monoclinic MnZn6Ga6 (space group C2/m, monoclinic) was studied in DFT-r2SCAN (remark: doubtful: the cell and its end members may not have kept one structure), where its alloy formation enthalpy from the Im-3 parent compounds MnGa12 and MnZn12 equals -12.19 meV/atom.